Calculated properties

r2SCAN predicts that a (001)-oriented surface of BaCaSn6 (P4/mmm) has a surface energy per unit area of 0.4 J/m2.
r2SCAN predicts that a (001)-oriented surface of LiCa5BiS2F10 (I4mm) has a surface energy per unit area of 0.2 J/m2.